DFT results

* lithium thiogallate (I-42d): r²SCAN (remark: without LO-TO splitting) highest Γ-point phonon frequency 380 1/cm
* CrNb2CN2 (Immm), -3% biaxial strain in the (010) plane: r²SCAN average DOS within approximately ±0.4 eV of the Fermi level 0.395 states/eV per atom, highest Γ-point phonon frequency of the simulation cell 802.6 1/cm, maximum local spin moment 2.370 Bohr magnetons, total energy per atom referenced to zero strain 40.89 meV per atom, ⟨σ∥⟩ (tension positive) -23.13 GPa